When ReAu2Cl6 (space group R-3) is calculated with rVV10 (remark: not the ground state), the formation energy is -0.49 eV/atom.
When CuZnO2 (space group P4/nmm) is calculated with DFT (PBE) (remark: doubtful: it includes the strain energy of another functional's geometry), the formation energy is -0.71 eV/atom.
When SrZrPd2Sb2 (space group R3m) is calculated with vdW-DF (remark: doubtful: it includes the strain energy of another functional's geometry), the formation energy is -0.78 eV/atom.
When Sb4SSeTe4 (space group C2/m) is calculated with PBE+D3(BJ), the formation energy is -0.20 eV/atom.
When ordered In0.6Al0.4As (space group R3m) is calculated with DFT (PBE), the formation energy is -0.31 eV/atom.
When pyrochlore lutetium hafnate (space group Fd-3m) is calculated with DFT (PBEsol), the formation energy is -3.51 eV/atom.
We ran rev-vdW-DF2 on ScAsSe2Te2 (space group P-6m2) and found that its formation energy is -0.51 eV/atom.
When 1T-TaSe2 (space group P-3m1) is calculated with PBE+D3(BJ), the formation energy is -0.79 eV/atom.
We ran DFT (PBE) on Tb4Ni13C4 (space group Cmmm) and found that its formation energy is -0.34 eV/atom.
We ran SevenNet-0 (machine-learned potential) on HfNb2TiSi8 (space group Cm) and found that its formation energy is -0.56 eV/atom.
When Ga2NP (space group P3m1) is calculated with PET-OMat-S (machine-learned potential), the formation energy is -0.21 eV/atom.
When Nb3TiC2 (space group Cm) is calculated with PET-OMat-S (machine-learned potential), the formation energy is -0.54 eV/atom.